When CrAl5 (space group P6322) is calculated with LDA, the average volume per atom is 14 Å3/atom.
When AsTaO4 (space group Cmc21) is calculated with GGA-PBEsol (remark: without LO-TO splitting), the highest optical phonon frequency at Γ is 905 cm⁻¹.
We ran HSE on VRuIrGa (space group F-43m, No. 216) (under 4.5 GPa) and found that its magnetic moment per atom is 0.3 μB/atom.
When ordered Cs1.5Rb0.5NaAs (space group P3m1, No. 156) is calculated with GGA-PBEsol, the elastic Debye temperature θD is 138.5 K.
When CrTiSi3C5 (space group P3m1, No. 156) (-0.5% biaxial strain parallel to (0001)) is calculated with r²SCAN, the softest optical mode frequency at q = 0 (negative if unstable) is 85.85 cm⁻¹.
When Na5H4F (space group R-3m, No. 166) is calculated with HSE, the a-axis lattice constant is 3.368 Å, the lattice constant c is 41.27 Å, the volumetric mass density is 1.695 g/cm3 and the average nearest-neighbor distance is 2.378 Å.
When Ti2Pt2GePb (space group R3m, No. 160) is calculated with LDA (remark: doubtful), the average ε∞ is 21.72 and the directionally averaged long-wavelength refractive index is 4.661.
When Na2GeBr4 (space group Cmmm, No. 65) is calculated with r²SCAN, the E_f is -1.4 eV atom⁻¹.
When LiScPtSi (space group F-43m, No. 216) (-2% biaxial strain parallel to (001)) is calculated with SevenNet-l3i5 (machine-learned potential), the elastic strain energy is -0.812 meV/atom and the direction-averaged in-plane stress σip (positive for tension) is 0.548 GPa.
We ran LAK on LaPtIrGe2 (space group I-4m2) and found that its calculated VBM–CBM gap is 0.0 eV.
When MgAl2Te4 (space group P4/nbm, No. 125) is calculated with LDA (remark: doubtful: it includes the strain energy of another functional's geometry), the E_f is -0.4 eV atom⁻¹.
When Ga3AlBi3N (space group Pmm2, No. 25) is calculated with GGA-PBEsol, the softest optical mode frequency at q = 0 (negative if unstable) is 15.87 cm⁻¹.
We ran GGA-PBEsol on AuPbAsO4 (space group P-1, No. 2) (remark: doubtful: two programs disagree under PBEsol) and found that its hole eff. mass (directional harmonic avg.) is 1.851 m0.
When La2Mn2O3Te2 (space group I4/mmm, No. 139) is calculated with MACE-MPA-0 (machine-learned potential), the softest optical mode frequency at q = 0 (negative if unstable) is 67.86 cm⁻¹.
We ran HSE on AuInPd2 (space group P4mm, No. 99) (remark: doubtful) and found that its average electron speed at the Fermi level is 9.346 10⁵ m/s.
We ran HSE on Ta2Mo3C2N3 (space group P-6m2, No. 187) and found that its E_f is -0.5 eV atom⁻¹.
We ran GGA-PBEsol on MgIn2SnAs4 (space group I-42m, No. 121) (under 2 GPa) (remark: without LO-TO splitting) and found that its highest optical phonon frequency at Γ is 304 cm⁻¹.
We ran TM on Os2O5 (space group C2/m, No. 12) and found that its average volume per atom is 13 Å3/atom.
We ran HSE on ordered GeS1.5Te0.5 (space group P3m1, No. 156) (remark: doubtful: it includes the strain energy of another functional's geometry) and found that its E_f is -0.1 eV atom⁻¹.
When zinc-blende CdS (space group F-43m) (+2% uniaxial strain along [001], other dimensions held) is calculated with MGGAC, the calculated VBM–CBM gap is 2.0 eV. As measured, unstrained CdS (zincblende, F-43m) has a band gap of 2.4 eV (300 K, direct).
We ran HSE06+BSE on CsBH4 (space group F-43m, No. 216) and found that its ground-state direct-exciton binding energy is 1.308 eV, its spectral position of the lowest-energy bright exciton is 5.738 eV and its BSE refractive index at 589 nm is 1.669. As measured, CsBH4 (Fm-3m) has a refractive index of 1.498 (at 589 nm).
We ran r²SCAN on Mg3NbSbO8 (space group R3m, No. 160) and found that its conduction-band effective mass is 0.41 m0.
When NiWF6 (space group R-3, No. 148) is calculated with MS-B86bl, the calculated VBM–CBM gap is 0.0 eV.
We ran PBEsol+DMFT on BaLaV2O5 (space group P4/mmm) and found that its largest long-lived d-shell local moment in the paramagnetic state is 1.976 μB, its largest instantaneous d-electron local moment is 2.316 μB and its quasi-particle mass in units of the bare band mass is 4.594.
When CaSb2SnO6 (space group R3, No. 146) (shear strain of +2.25% between the [1-100] and [0001] directions) is calculated with r²SCAN (remark: doubtful; without LO-TO splitting), the highest optical phonon frequency at Γ is 719 cm⁻¹.
We ran optB88-vdW on ordered CdNSe0.5S2.5 (space group P1, No. 1) (remark: doubtful: it includes the strain energy of another functional's geometry) and found that its alloy formation enthalpy from the R-3 parent compounds CdNSe3 and CdNS3 is -1.252 meV/atom.
We ran GGA-PBEsol on Sr3Sc4O9 (space group R3, No. 146) and found that its G_VRH is 61.02 GPa, its VRH-averaged elastic modulus E is 158.6 GPa, its elastic stiffness constant C11 is 240.1 GPa, its elastic stiffness constant C12 is 102.8 GPa and its elastic stiffness constant C13 is 62.27 GPa.
We ran EAM (force field) on TaMoW8 (space group P-1, No. 2) and found that its bulk modulus B is 289 GPa.
We ran SevenNet-l3i5 (machine-learned potential) on BiAsO4 (space group I41/a, No. 88) and found that its E_f is -1.3 eV atom⁻¹. Experimentally, BiAsO4 (phase not stated) has a formation enthalpy of -795.21 kJ/mol (298.15 K).
We ran SevenNet-0 (machine-learned potential) on Mn2Fe2Ni (space group I4mm, No. 107) and found that its softest optical mode frequency at q = 0 (negative if unstable) is 129.2 cm⁻¹.
When MnBi2O6 (space group P-31m, No. 162) is calculated with rMS-RPBEl (remark: not the ground state), the E_f is -0.8 eV atom⁻¹.
When MoPt2Co (space group P4/mmm, No. 123) is calculated with HSE, the average volume per atom is 15 Å3/atom.